Q: What does HSE06+D3(BJ) give for HfPtS4 (P-3m1, #164)?
A: The calculated direct band gap is 2.140 eV.

Q: What does DFT-PBEsol give for BaCuGaSn2 (I4mm, #107)?
A: The density of states N(E) averaged over approximately EF ± 0.2 eV is 0.332 states/eV per atom, the arithmetic mean of the Voigt and Reuss shear moduli is 34.77 GPa, the Young's modulus E in the Hill approximation is 87.00 GPa, the C11 is 93.92 GPa, the C12 is 35.45 GPa and the C13 is 43.13 GPa.

Q: What does HSEsol give for PdSb2 (Pnnm)?
A: The density of states N(E) averaged over approximately EF ± 0.2 eV is 0.308 states/eV per atom.

Task: estimate the r2SCAN+D4 result for ordered InSbSe0.5S0.5Te2 (Cm, #8).
Answer: mean atomic volume 30.3 Å3/atom

Q: What does PET-MAD-S 1.6 (machine-learned potential) give for Na3Ba2CaP2As (Amm2, #38)?
A: The lowest zone-centre optic mode frequency (negative when imaginary) is 70.43 1/cm.

Task: estimate the PET-OMat-S (machine-learned potential) result for BaS2 (I4/mcm, #140).
Answer: ΔHf -1.40 eV/atom

Q: What does PET-OMAD-S (machine-learned potential) give for MgHg2S3 (P3m1, #156)?
A: The lowest zone-centre optic mode frequency (negative when imaginary) is 17.38 1/cm.

Q: What does PET-OMat-S (machine-learned potential) give for TiRhAg (C2/c)?
A: The lowest zone-centre optic mode frequency (negative when imaginary) is 72.94 1/cm.

Task: estimate the DFT-HSE06 result for Ta2MoB4 (Immm, #71).
Answer: calculated E_gap 0.00 eV

Task: estimate the optB88-vdW result for SnSTe (P-3m1, #164).
Answer: lowest zone-centre optic mode frequency (negative when imaginary) 27.82 1/cm

Q: What does DFT-PBEsol give for NbW5 (P-3m1, #164)?
A: The bulk modulus B0 is 299 GPa.

Q: What does DFT-PBEsol give for PbZn3O4 (P-4m2, #115)?
A: The lowest zone-centre optic mode frequency (negative when imaginary) is 31.71 1/cm.